crystal  space group  method  resistivity–mean free path product along the worst axis [×10⁻¹⁶ Ω m²]  spin polarization of the current [%]
MnFe3Rh4  P4/mmm  r²SCAN  17.3  72